Computed values

diffusion Monte Carlo on cohesion (with LDA's fixed nodes) run on Al2CS [R-3m] finished: DMC cohesive energy = 5.15 eV per atom
diffusion Monte Carlo on cohesion (with LDA's fixed nodes) run on Li5SbO5 [C2/m] finished: DMC cohesive energy = 4.33 eV per atom
diffusion Monte Carlo on cohesion (with LDA's fixed nodes) run on Y3ScO6 [R-3] finished: DMC cohesive energy = 7.306 eV per atom
diffusion Monte Carlo on cohesion (with LDA's fixed nodes) run on Na2C2O4 [P21/c] finished: DMC cohesive energy = 5.16 eV per atom
diffusion Monte Carlo on cohesion (with LDA's fixed nodes) run on aluminum fluoride [Pm-3m] finished: DMC cohesive energy = 5.47 eV per atom; vs lab value: AlF3 (R-3c): cohesive energy = 2067.5 kJ/mol (298 K, standard enthalpy of atomisation)
diffusion Monte Carlo on cohesion (with LDA's fixed nodes) run on barium aluminate [P6322] finished: DMC cohesive energy = 6.24 eV per atom
diffusion Monte Carlo on cohesion (with LDA's fixed nodes) run on BaCaZr2O6 [Imm2] finished: DMC cohesive energy = 6.72 eV per atom
diffusion Monte Carlo on cohesion (with LDA's fixed nodes) run on SiB3 [Imma] finished: DMC cohesive energy = 5.72 eV per atom
diffusion Monte Carlo on cohesion (with LDA's fixed nodes) run on MgZn3O4 [Cm] finished: DMC cohesive energy = 4.21 eV per atom
diffusion Monte Carlo on cohesion (with LDA's fixed nodes) run on BaSr2MgO4 [Cmmm] finished: DMC cohesive energy = 4.92 eV per atom
diffusion Monte Carlo on cohesion (with LDA's fixed nodes) run on alpha-iodic acid finished: DMC cohesive energy = 2.74 eV per atom
diffusion Monte Carlo on cohesion (with LDA's fixed nodes) run on KNa2BO3 [Pmmn] finished: DMC cohesive energy = 4.68 eV per atom
diffusion Monte Carlo on cohesion (with LDA's fixed nodes) run on lithium hexafluorophosphate [R-3] finished: DMC cohesive energy = 4.30 eV per atom
diffusion Monte Carlo on cohesion (with LDA's fixed nodes) run on NaSrPO4 [P61] finished: DMC cohesive energy = 5.36 eV per atom
diffusion Monte Carlo on cohesion (with LDA's fixed nodes) run on SrBe3O4 [P-62c] finished: DMC cohesive energy = 5.93 eV per atom
diffusion Monte Carlo on cohesion (with LDA's fixed nodes) run on Sr4CaCl10 [I4/m] finished: DMC cohesive energy = 4.28 eV per atom